Simulation summary

Hf3ZrO8 [Pmm2, no. 25], biaxially strained by +1.5% in the (010) plane / PET-OMat-S+D3(BJ) (machine-learned potential) / strain energy per atom 4.210 meV per atom / mean in-plane normal stress in the tension-positive convention 3.914 GPa
8H-SiC [P63mc], +3% biaxial strain in the (0001) plane, other dimensions held / GFN1-xTB (tight binding) / strain energy per atom 31.08 meV per atom / mean in-plane normal stress in the tension-positive convention 13.78 GPa
MgTiO3 [R-3c], at 12 GPa / DFT (PBE) / calculated band gap E_g 2.5 eV [experiment: MgTiO3 (geikielite, R-3) at ambient pressure: band gap 3.7 eV]
Ga3AlSb4 [Amm2], at 1.5 GPa / GLLB-SC / calculated minimum direct band gap 0.729 eV
GeSb2S4 [I-4m2, no. 119] / RPBE / volume 25 Å^3/atom
Al2SeS [P-6m2, no. 187] / PET-OMat-S+D3(BJ) (machine-learned potential) / elastic stiffness c44 8.94 GPa
kesterite-type copper zinc tin sulfide, biaxially strained by +1.6% in the (001) plane / GLLB-SC / calculated band gap E_g 1.1 eV
Mg2Zn3O5 [Cm, no. 8], [010], [001] shear strain component = +1.5% / DFT (PBEsol) / electron band mass 0.24 m0
SiSn [Cm, no. 8] / DFT (PBEsol) / distance from silicon to the closest atom in its first coordination shell 2.357 angstrom / longest Si–neighbour distance in the first coordination sphere 2.694 angstrom
beta-trisilicon tetranitride, ε_[0001] = -0.5%, uniaxial / DFT (PBE) / m_h* (harmonic average over directions) 1.049 m0
WO3 [P4/nmm] / rev-vdW-DF2 / calculated minimum direct band gap 0.517 eV [experiment: WO3 (P21/c): smallest direct gap 3.5 eV (direct optical gap, photoelectrochemical)]
AlSiGeTaO8 [I-4m2], -0.5% biaxial strain in the (001) plane / DFT (PBE) / calculated minimum direct band gap 3.932 eV
Ga5AlAs3Sb3 [P3m1, no. 156] / MACE-MPA-0 (machine-learned potential) / bulk elastic modulus 54 GPa
TiRuNi2Si8 [Cmmm, no. 65] / DFT (PBEsol) / a-axis lattice constant 7.021 angstrom / lattice parameter b 13.10 angstrom / c 3.670 angstrom / crystallographic density D_x 4.833 g cm⁻³ / nearest-neighbor distance averaged over all atoms 2.358 angstrom / distance from titanium to the closest atom in its first coordination shell 2.561 angstrom
MnFeNi [I4mm, no. 107] / PET-OMat-S (machine-learned potential) / volume 11 Å^3/atom
Li2PdO2 [Immm, no. 71], biaxially strained by +1% in the (100) plane / DFT (PBE) / longest O–neighbour distance in the first coordination sphere 2.063 angstrom / lattice strain perpendicular to the (100) planes -0.503 %
CsNa3S2 [C2/m, no. 12] / DFT (PBEsol) / volume 28 Å^3/atom
tetragonal bismuthyl bromide, biaxially strained by +0.8% in the (001) plane / PBE+D3(BJ) / electron band mass 0.40 m0
In5PAs4 [I-4], +2% biaxial strain in the (001) plane, other dimensions held / r2SCAN+D3(BJ)-ATM (remark: doubtful: so small a gap may close between the k-points) / calculated band gap E_g 0.1 eV
Mg2TiGeO6 [R3, no. 146], biaxially strained by +0.5% in the (0001) plane / MACE-MPA-0 (machine-learned potential) / volume 10 Å^3/atom
SnSi7C8 [P3m1, no. 156], [0001], [1-100] shear strain component = +4.5% / HSE06@PBE / calculated band gap E_g 1.6 eV
NiSb2F12 (nickel hexafluoroantimonate) [I-42d, no. 122] / PBE+U / maximum atom-resolved spin moment 1.870 μB
HfPdCo2Si4 [Pm], at 8 GPa / DFT (PBE) / volume 13 Å^3/atom
Ga3Al3P5Sb [P3m1, no. 156] / GFN1-xTB (tight binding) / volume 23 Å^3/atom
Ta2NbWAl12 [Pmmm, no. 47], pressure: 5 GPa / DFT (PBEsol) / longest W–neighbour distance in the first coordination sphere 2.814 angstrom / volume change -3.265 %
Li2Ag [R3m, no. 160] / rev-vdW-DF2 / average DOS within approximately ±0.2 eV of the Fermi level 0.363 states/eV per atom / average Fermi velocity 8.948 10⁵ m/s
SiGe [P3m1, no. 156] / DFT (PBEsol) / calculated band gap E_g 0.4 eV [experiment: Si0.5Ge0.5 (alloy, amorphous): optical gap 1.43 eV (film, hydrogenated a-Si,Ge:H, about 50 at.% Ge, magnetron sputtered, Tauc plot)]
GeSiO4 [I-4, no. 82] / PW91 (remark: doubtful) / m_h* (harmonic average over directions) 5.825 m0
Ge7Si [P3m1, no. 156], biaxially strained by +1% in the (0001) plane / MACE-MPA-0 (machine-learned potential) / strain energy per atom 2.399 meV per atom / mean in-plane normal stress in the tension-positive convention 1.633 GPa
ZrS2 (zirconium(IV) sulfide), sheet / GFN1-xTB (tight binding) / lowest ω_opt(Γ) (< 0 if imaginary) 164.1 cm-1
Si3CGe2 [P3m1, no. 156], biaxially strained by +3% in the (0001) plane / DFT (PBEsol) / a-axis lattice constant 3.752 angstrom / c 9.008 angstrom / crystallographic density D_x 3.652 g cm⁻³ / nearest-neighbor distance averaged over all atoms 2.178 angstrom / distance from carbon to the closest atom in its first coordination shell 1.901 angstrom / longest C–neighbour distance in the first coordination sphere 1.901 angstrom
L12-ordered Fe3Au / DFT (PBE) / magnetization M 2.1 Bohr magnetons per atom